Sn-substituted R3m InGaZnO4 (In-site fraction 6.25%, dopant density 7.7×10²⁰ cm⁻³) (crystalline, Ga and Zn in distinct layers, ordered neutral dopants, lattice constants fixed at pristine r2SCAN values, SOC neglected) was studied in TASK on r²SCAN geometries (remark: the same calculation in HSE06 missed its lab check), where its theoretical doping-induced band gap change between the host-like band edges equals -0.119 eV. BO* dissociation to B* and O* on the Si-terminated NbSi2(10-12) surface was studied in harmonic transition-state theory on r²SCAN+rVV10//rev-vdW-DF2 (remark: the same calculation in rev-vdW-DF2 missed its lab check on barriers; the surface itself rearranges), where its log10 of the backward rate constant in site⁻¹ s⁻¹ at 300 °C and unit coverages equals 0.2.